Calculated properties

HSE06 on r2SCAN geometries gives a Zn atom (bonded to 4 O at 1.93 to 1.99 Å) (the lower in coupling of 2 such) in amorphous Ga-Zn oxide (Ga:Zn = 1:5) (defect-free, quenched sample 4) (remark: such values missed their lab check; a learned potential made the glass) a C_Q(⁶⁷Zn) of 14.4 MHz.
r2SCAN+rVV10 gives N2O on hydroxylated monoclinic HfO2(001) with 7.6 bridging OH per nm² (molecular adsorption, coverage 0.95 nm⁻²) a slab deformation energy of 0.13 eV, an adsorbate preparation energy of 0.00 eV, an interaction energy (E_int) of the distorted fragments, adsorbate and surface of -0.54 eV, a nonlocal correlation contribution to the adsorption energy (dispersion) of -0.19 eV, a change in vibrational zero-point energy (ZPE) due to adsorption of 0.03 eV and a highest harmonic wavenumber of the adsorbate of 2365 cm⁻¹.
HSE06-D3(BJ)//r2SCAN+rVV10 gives the reaction Cu(N2H4)* + Cl* → Cu vacancy + CuCl(N2H4)(g) at a top Cu atom (originally bonded to 3 Cl) on (110)-oriented CuCl surface (periodic surface cell, 1.60 nm² in area) (remark: not checked against measurements; the whole slab distorted, so it may not be the real surface) an energy required for desorption of the etch product of 2.03 eV.
hybrid DFT (HSE06) gives Be on Ga's site next to O on As's site in zinc-blende GaAs (space group F-43m) (charge -1, spin 1/2, about Cs symmetry, nucleus: As with 4 Ga at 2.44 to 2.46 Å, 2.46 Å from the atom with the most spin) (remark: this charge is never the stable one; the isotropic part lacks core polarization; in a test radical the isotropic part was over 25% off the all-electron value) an isotropic hyperfine coupling to arsenic-75 of 103 MHz and a ⁷⁵As dipolar hyperfine coupling A_dip (A∥ = A_iso + 2A_dip) of 18.4 MHz.
DFT (r2SCAN) gives a defect pair of an As dopant on a Si site and a C dopant on an O site in quartz (silica) (space group No. 154) (spin-polarized, total moment 0 μB at charge state +1 and 1 μB at charge state 0) (remark: it has rearranged away from the named sites; the same atoms are lower as another defect; such barriers missed their lab check, and real ones can be far lower) a classical barrier for electron capture at charge state +1 (configuration-coordinate diagram) of 2.12 eV, an electron capture barrier from Marcus theory (initial charge state +1) of 1.85 eV, a height of the crossing point above the initial-state minimum in the configuration coordinate diagram, hole capture at q = 0 of 0.14 eV and a Marcus barrier for hole capture in charge state 0 of 0.10 eV.
rev-vdW-DF2 with HSE06 band edges gives an In dopant on a Zn site in zinc-blende ZnS (space group No. 216) (each chemical potential set to the energy per atom of the pure element) (remark: not checked against measurements) a ΔHf (EF = E_VBM + Eg/2) of 0.94 eV and a stable charge state q at midgap EF of 1 e.
r2SCAN+rVV10 gives substitutional Os on the Pd site in a freestanding pentagonal PdSe2 monolayer (remark: not checked against measurements) a formation energy when neutral (from hcp Os and fcc Pd) of 2.81 eV.
transition-state theory on ωB97M-V//r2SCAN+rVV10 predicts that the reaction O-AlEt2* + H2O → O-AlEt(OH)* + C2H6 (co-reactant's ligand exchange; following O-H* + AlEt3 → O-AlEt2* + C2H6; the grafted Al is bonded to one O and one OH of the surface) on amorphous Ta2O5 with 4.7 OH per nm² (1.27 nm² cell) (remark: r2SCAN+rVV10 missed its lab check on barriers; a lower path may exist; one patch of a glass that a learned potential made) has a base-10 logarithm of the rate constant (s⁻¹) at 400 °C, with the adsorbed state as the initial state of 4.9.
LAK on r2SCAN geometries gives an O atom (bonded to 2 Ga and 1 Zn; 3.21 Å from the defect) at interstitial H (charge +1; as a hydroxyl; nearest metals Ga at 2.4 Å, Ga at 2.4 Å, Ga at 2.6 Å, Ga at 2.9 Å and Ga at 2.9 Å) in amorphous Ga-Zn-O with Ga:Zn = 2:1 (remark: such values missed their lab check; a learned potential made the glass; includes a lasting rearrangement of the glass) a ¹⁷O quadrupole coupling C_Q (eQV_zz/h) of 5.24 MHz.
PBEsol on HSE06 geometries gives a defect pair of a Si-on-Hf antisite and a vacant Hf site in zircon-type hafnium silicate (charge -1, spin 1/2, about C1 symmetry, nucleus: Hf with 8 O at 1.98 to 2.36 Å, 2.36 Å from the atom with the most spin) (remark: the isotropic part lacks core polarization) a Hf-177 isotropic HFCC of -9.94 MHz and a ¹⁷⁷Hf anisotropic hyperfine parameter b (A∥ = a + 2b) of -0.42 MHz.
PBEsol on HSE06 geometries gives a Si dangling bond (backed by three Si, a centre of the Pb family) (charge -1; 0.8 Å into the Si from the interface; nearest its centre are Si at 0.0 Å, Si at 2.3 Å and Si at 2.4 Å) in a stack of SiO2 on Si(001) (remark: atoms' shifts narrowly missed their lab check; one small model of the interface) an initial-state O 1s binding energy shift due to the defect, for a single atom 3.5 Å from the defect centre of -0.58 eV, an initial-state Si 2p binding energy shift due to the defect, for a single atom 3.7 Å from the defect centre of -0.38 eV, an initial-state contribution to the defect-induced Si 2p binding-energy shift ΔEB, averaged over 2 atoms at a distance of 3.8 Å from the defect center of -0.39 eV, an initial-state Si 2p binding energy shift due to the defect, for a single atom 3.9 Å from the defect centre of -0.36 eV, an initial-state contribution to the defect-induced O 1s binding-energy shift ΔEB, averaged over 2 atoms at a distance of 3.9 Å from the defect center of -0.35 eV and an initial-state contribution to the defect-induced O 1s binding-energy shift ΔEB, averaged over 2 atoms at a distance of 4.0 Å from the defect center of -0.34 eV.
PBEsol on rescaled r2SCAN geometries gives the H-S pair, with H interstitial and S substituting off-center for Al, in aluminum (space group No. 225) (108-site cell, d(H–S) = 4.40 Å, 1 host neighbor in common, CN(H–Al) = 4, CN(S–Al) = 4) (remark: not checked against measurements; may include binding to the vacancy beside S) a pair binding energy (positive when binding is favorable) of 0.021 eV.
rev-vdW-DF2 predicts that SiH3SiH2(ads) on Mo(110) with an initial acetylacetonate coverage of 2.3 per nm² (1.75 nm² cell, acac: acetylacetonate) (remark: this method missed its lab check on clean surfaces; an adsorbed state may be short-lived; the layer has a lower arrangement that the search missed; the clean surface's cell may differ in width) has a ΔE_ads relative to the clean surface (positive = weaker adsorption) of 0.20 eV.
HISS + transition-state theory with r2SCAN prefactors gives V_O in a-In-Ga-Zn-O (In:Ga:Zn = 1:2:1) (sample #8, 171 atoms) (remark: a learned potential made the glass; not checked against measurements; corrected for the glass's own relaxation) a log D (base 10, D in cm²/s) for the +2 charge state at 100 °C of -21.8, a log D (base 10, D in cm²/s) for the +2 charge state at 200 °C of -17.5, a log D (base 10, D in cm²/s) for the +2 charge state at 300 °C of -14.7 and a log D (base 10, D in cm²/s) for the +2 charge state at 400 °C of -12.8.
RPBE on rescaled r2SCAN geometries predicts that interstitial Cl in Nb4N3 (space group I4/mmm) (most stable site, Cl next to 6 Nb and 12 N, Cl taken from Cl2 gas) (remark: not checked against measurements) has a heat of solution without zero-point correction of 3.09 eV and an energy of dissolution (r2SCAN ZPVE included) of 3.12 eV.
optB86b-vdW on r2SCAN geometries gives Bi diffusion via vacancies in Ni2Al3 (space group No. 164) (Al-site species + V_Al pair, chemical-potential range cut off by elemental precipitation or spontaneous vacancies, stability against other compounds not imposed) (remark: the same calculation in r2SCAN missed its lab check; an upper bound; diffusion in real samples may be far faster) a Ni-rich activation energy for diffusion via equilibrium vacancies of 2.40 eV and an Al-rich activation energy for diffusion via equilibrium vacancies of 3.42 eV.
DFT (r2SCAN) predicts that solute Pt atoms in tantalum nitride (space group No. 189) (rich limits from the elemental reference phases or the onset of spontaneous vacancy formation, neglecting secondary compound phases) (remark: not checked against measurements; may not be converged with the cell's size; this route is in doubt) has an activation energy for interstitial diffusion at equilibrium under Ta-rich conditions, referenced to the most stable site of 6.74 eV and an activation energy for interstitial diffusion at equilibrium under N-rich conditions, referenced to the most stable site of 9.44 eV.
HISS predicts that a germanium dangling bond back-bonded to three germanium atoms near the interface of GeO2 with Ge(001) (0.9 Å into the Ge from interface 1, total charge 0, reaction: Ge-Cl + H2O → Ge-OH + HCl) (remark: one path at one site in one model; not checked against measurements) has an initial-state energy EIS referenced to the isolated neutral passivated dangling bond and H2O(g) of 0.01 eV and an energy of the transition state with respect to a lone neutral passivated site and a free H2O molecule of 1.02 eV.
DFT (r2SCAN) gives zinc-doped GaAlAs2 (P-4m2) containing 3.4×10²⁰ cm⁻³ of substitutional Zn_Ga (3.12% of that sublattice) (ordered-alloy model, periodic arrangement of neutral dopant atoms, cell size and shape as in the undoped r2SCAN bulk) (remark: the same calculation in HSE06 missed its lab check) a spin-orbit-induced change in the Drude effective mass of the dopant-free host with the same number of holes in rigid bands of 23 %.
CCSD(T)//ωB97X-D3(BJ) predicts that the gas-phase abstraction MoF6 + GeH3 → MoF5 + GeH3F (remark: the same calculation in ωB97M-V missed its lab check on transition metals' reaction enthalpies) has a reaction enthalpy ΔHr (298 K) of -176.8 kJ/mol.
r2SCAN+rVV10 gives the reaction W-O + NH3 → W-NH2 + H-O of one molecule with one W-O bond in amorphous WO3 (lowest found in a search over such bonds) (remark: this method missed its lab check on reaction energies; a learned potential made the glass; its cells are open ones, with large voids; the search is unsure in glasses with a metal) a ΔrE relative to the infinitely separated molecule and glass, negative if exoergic of -0.75 eV.
HSE06 on r2SCAN geometries predicts that an O atom (bonded to 2 In and 2 Zn; 2.42 Å from the defect) at an O vacancy with one H 2.7 Å away (charge -1; as H on metal; the missing O was bonded to 1 In, 1 Ga and 1 Zn; the metals nearest to the vacant site are In at 1.3 Å, Ga at 1.6 Å, Zn at 2.7 Å, In at 3.1 Å and Ga at 3.4 Å) in amorphous InGaZnO4 (cooled at 270 K/ps) (remark: such values missed their lab check; a learned potential made the glass; metals trap two of the electrons, and in HSE06 such forms are almost never as stable as charge +1) has a ¹⁷O quadrupole coupling C_Q (eQV_zz/h) of 1.93 MHz.
LAK on r2SCAN geometries predicts that an O atom (bonded to 3 In and 1 Zn; to 2 In and 1 Zn without the defect; 3.94 Å from the defect) at interstitial H (charge -1; as H on metal; nearest metals In at 1.9 Å, In at 2.0 Å, In at 2.9 Å, Zn at 3.1 Å and Zn at 3.4 Å) in amorphous In-Zn-O with In:Zn = 5:1 (remark: such values missed their lab check; a learned potential made the glass; usually not the lowest form at this charge) has a ¹⁷O quadrupole coupling C_Q (eQV_zz/h) of 1.01 MHz.
r2SCAN+rVV10 predicts that an N atom (bonded to 2 C and Hf; one of 2 alike) of intact adsorbed Hf(NMe2)4 on clean p(2×2)-reconstructed Si0.5Ge0.5(100) surface with asymmetric dimers (at a coverage of 0.82/nm²) (remark: one random arrangement of the alloy; a bond of the surface opens) has a length of the N–C bond of 1.46 Å, a length of the N–Hf bond of 2.05 Å and a Δz above the uppermost heavy atom of the adsorbate-free surface of 3.3 Å.
PBEsol ΔSCF on HSE06 geometries gives an O atom (bonded to 1 Si at 1.66 Å and 2 Hf at 2.11 to 2.28 Å; 4.7 Å from the defect's centre; 0.4 Å into the amorphous SiO2 from the SiO2/HfO2 interface nearest the channel's upper face) at an O vacancy (charge 0; 0.5 Å into the amorphous SiO2 from the SiO2/HfO2 interface nearest the channel's upper face) in a stack of film of HfO2 on SiO2-covered Si(001) (remark: atoms' shifts narrowly missed their lab check; one small model of the interface; a final state kept from drawing electrons into an empty level) an O 1s XPS peak shift on the binding-energy scale, measured from the mean position inside the defect-free amorphous SiO2 covering the top of the channel of -0.12 eV, a ΔEIS(O 1s) relative to the mean line in defect-free amorphous SiO2 on the channel's upper face of 0.55 eV and a ΔEFS(O 1s) relative to the mean line in defect-free amorphous SiO2 on the channel's upper face of -0.67 eV.
r2SCAN ΔSCF on r2SCAN+rVV10 geometries gives a Ga atom (in C2H6Ga; bonded to 2 C, and to 4 W of the surface) of the adsorbed product of the step GaMe3 → GaMe2* + Me* on bare W(110) (coverage 0.88 per nm²) (remark: its lab check passed, but had no case like this; its calibration, in a metal, may not carry over; the product may have lower forms) a BE(Ga 2p3/2) relative to the Fermi edge with single-line experimental calibration of 1116.10 eV.
rev-vdW-DF2 predicts that an ordered monolayer of the carboxylic acid C8H8O2 (R-COOH → RCOO* + ½ H2, R = benzyl) on Ir(111) (clean surface) (molecular coverage 3.93 nm⁻², 2 per periodic cell) (remark: this kind of calculation missed its lab check; such changes were mostly too negative) has a change in work function after coating (Δφ) of -1.82 eV.
r2SCAN+rVV10//rev-vdW-DF2 predicts that the reaction AlH3(N(CH3)3)* → AlH2(N(CH3)3)* + H* on Al-terminated RuAl(100) precovered with 13.0 F per nm² (slab area 1.07 × 10⁻¹⁴ cm² per cell) (remark: the same calculation in rev-vdW-DF2 missed its lab check on clean surfaces' barriers; the layer rearranges into a higher form than its reference, and a lower one may exist; an adsorbed state may be short-lived; the surface itself rearranges; no saddle, as the path falls straight to the products; the top lies below the separated reactants or products) has an activation energy along the proposed path, from the adsorbed reactant of -0.07 eV.
hybrid DFT (HSE06) predicts that Zn_Si near the a-SiO2/a-InGaZnO4 interface (model 2) (d = 1.9 Å from interface 2 into a-SiO2, local coordination 4 × O) (remark: one site in one model; includes a wider rearrangement of the stack; involves a charge at which the stack's own anions bond to each other; not converged with the cell's size; this method missed its lab check; includes rebonding) has a configuration-coordinate difference ΔQ between the 0 and -2 charge states of 22.4 amu^½ Å.
DFT (r2SCAN) predicts that a F dopant on a Te site in cubic cadmium telluride (orthorhombic C_2v center, charge q = -1) has an average distance between the defect F and its 2 neighbouring Cd atoms in a supercell of 64 lattice sites sampled at a single k-point of 2.214 Å and a net spin magnetic moment of 0 μB.
DFT (r2SCAN) predicts that a Ga atom (bonded to 4 O; 3.30 Å from the defect) at interstitial H (charge +1; as a hydroxyl; nearest metals Ga at 2.4 Å, Zn at 2.5 Å, Ga at 3.1 Å, Ga at 3.2 Å and Ga at 3.3 Å) in a-InGaZnO (In:Ga:Zn = 1:4:1) (remark: such values missed their lab check; a learned potential made the glass; includes a lasting rearrangement of the glass) has a ⁷¹Ga QCC (C_Q) of 20.4 MHz and an asymmetry parameter η of the electric field gradient tensor of 0.83.
r2SCAN molecular dynamics predicts that the B recoil in boron nitride (space group No. 216) (184-atom simulation box at 0 K, one trajectory at recoil energy 35.7 eV, 4 bonded N neighbours, knock-on along [-1 -0.72 0.65] at 11° to the direction towards one of them, N atom 1.5 Å forward along the recoil axis and 0.3 Å off it) has a primary knock-on atom (PKA) kinetic energy Ek at a simulation time of 24.19 fs of 1.42 eV, a primary knock-on atom (PKA) kinetic energy Ek at a simulation time of 35.34 fs of 1.94 eV, a primary knock-on atom (PKA) kinetic energy Ek at a simulation time of 52.03 fs of 1.14 eV, a primary knock-on atom (PKA) kinetic energy Ek at a simulation time of 76.18 fs of 0.71 eV, a primary knock-on atom (PKA) kinetic energy Ek at a simulation time of 114.23 fs of 0.47 eV and a primary knock-on atom (PKA) kinetic energy Ek at a simulation time of 171.19 fs of 0.25 eV.